DFT results

- Tc2ThSi2 (I4/mmm, no. 139): DFT (r2SCAN) modulus of rigidity (G) 31 GPa, Young's modulus E 88 GPa
- InSb4Te7 (P-3m1): r²SCAN+rVV10 modulus of rigidity (G) 17 GPa, Young's modulus E 43 GPa